Task: estimate the DFT (LDA) result for a (1 0 0)-oriented surface of Pd₃Pt₂Fe₄ [C2/m, No. 12] (film thickness 8.0 Å).
Answer: work function Φ 4.94 eV

Q: What does DFT-HSE06 give for the (110) surface of FePtCu2 [P4mm] (7.6 Å film)?
A: The work function Φ is 4.69 eV.

Q: What does HSEsol give for a (0 1 0)-oriented surface of Ba₄TeI₄ [C2/m, No. 12] (film thickness 7.3 Å)?
A: The work function Φ is 2.04 eV.

Task: estimate the vdW-DF-cx result for the (110) surface of TaCo4Al5 [P4/mmm] (4.0 Å film).
Answer: work function Φ 4.74 eV

Q: What does GAM give for a (101̄1)-oriented surface of Pd₄Rh [R3̄m, No. 166] (film thickness 9.4 Å)?
A: The work function Φ is 4.79 eV.

Q: What does DFT-PBEsol give for a (001) thin film of Ag₃Au₄La₂ (about 7 Å thick, orientation given in the ordered crystal's axes, with zinc in place of the outermost gold)?
A: The work function Φ is 3.67 eV.

Task: estimate the DFT-PBEsol result for a (0 1 0)-oriented surface of Rh₂W [Pnma, No. 62] (film thickness 6.5 Å).
Answer: work function Φ 5.10 eV

Task: estimate the DFT-HSE06 result for a (100) thin film of Ag₄Mg₂Sr (about 11 Å thick, orientation given in the ordered crystal's axes, with palladium in place of the outermost silver).
Answer: work function Φ 3.94 eV

Task: estimate the DFT-r2SCAN result for a (110) film of Ti5Ru3 (about 9 Å thick, with Mn for the outermost Ru).
Answer: work function Φ 4.42 eV

Task: estimate the DFT-HSE06 result for a (112̄0)-oriented surface of ordered Mg₂IrGe₀.₅Si₀.₅ [P6̄m2, No. 187] (film thickness 4.2 Å).
Answer: work function Φ 3.85 eV

Task: estimate the vdW-DF-cx result for a (0 0 1)-oriented surface of W₂Ta [C2/m, No. 12] (film thickness 6.1 Å).
Answer: work function Φ 3.47 eV

Task: estimate the rev-vdW-DF2 result for a 2D slab of Mo₃Nb₂Se₁₀ [Cm, No. 8] (number of layers: 2) (remark: doubtful).
Answer: work function Φ 5.39 eV

Q: What does DFT-HSE06 give for a (101̄0) thin film of Bi₂PdCa₆ (about 7 Å thick, orientation given in the ordered crystal's axes, with magnesium in place of the outermost calcium) (remark: doubtful: this k-mesh is coarse for a metal)?
A: The work function Φ is 3.83 eV.

Q: What does rev-vdW-DF2 give for a (112̄0)-oriented surface of Bi₂SnHg [R3̄m, No. 166] (film thickness 6.6 Å)?
A: The work function Φ is 4.06 eV.

Q: What does HISS give for a (1 0 0)-oriented surface of Mo₄Sc₃ [I4/mmm, No. 139] (film thickness 6.3 Å)?
A: The work function Φ is 3.48 eV.

Q: What does DFT-PBEsol give for a (1 0 0)-oriented surface of CoZrSi [P4/nmm, No. 129] (film thickness 13.0 Å)?
A: The work function Φ is 3.98 eV.